First-principles data

amorphous InGaZnO_x (In/Ga/Zn molar ratio 5/1/6), O atom (neighbours Zn at 1.90 Å (which has 3 O), Zn at 1.90 Å (4 O), In at 2.06 Å (6 O); 3.2 Å from the defect) at an O vacancy holding one H (charge -1; as H on metal; the missing O was bonded to 1 In, 1 Ga and 1 Zn; nearest metals In at 1.7 Å, In at 2.0 Å, In at 2.3 Å, Zn at 2.3 Å and Zn at 3.7 Å); LAK on r2SCAN geometries (remark: such values missed their lab check; a learned potential made the glass; the structure isn't a minimum in HSE06; metals trap two of the electrons, and in HSE06 such forms are almost never as stable as charge +1); NQCC C_Q for ¹⁷O: 4.12 MHz; EFG asymmetry parameter η: 0.57
low-density amorphous InGaZnO4 (5.24 g/cm³), Ga atom (bonded to 4 O; 3.18 Å from the defect) at interstitial H (charge +1; as a hydroxyl; nearest metals Zn at 2.4 Å, In at 2.6 Å, In at 2.9 Å, In at 3.1 Å and Ga at 3.2 Å); LAK on r2SCAN geometries (remark: such values missed their lab check; a learned potential made the glass; the sign means little, as η is near 1); ⁷¹Ga quadrupolar coupling constant C_Q: 13.8 MHz
surface-hydroxylated α-Al2O3(0001) with bridge-bonded OH at an areal density of 15.3 nm⁻², band of the twist of SiH2 bonded to Cl and O (mixed with the bend of OH bonded to two Al; one mode per cell) at the reacting site after the step O-H* + SiH2Cl2 → O-SiH2Cl* + HCl, 1.4 nm² cell; rev-vdW-DF2 (remark: such values missed their lab check in r2SCAN+rVV10; the product may have lower forms); harmonic vibrational frequency: 805 1/cm
Rh (Fm-3m), vacancy-trapped chlorine; r2SCAN+rVV10 on rescaled r2SCAN geometries (remark: not checked against measurements; the small cell strains the interstitial, raising its energy); base-10 logarithm of the number of vacancies per host atom needed to bind half of the chlorine atoms at 100 °C: -64.7; base-10 logarithm of the number of vacancies per host atom needed to bind half of the chlorine atoms at 400 °C: -36.9; base-10 logarithm of the number of vacancies per host atom needed to bind half of the chlorine atoms at 800 °C: -24.0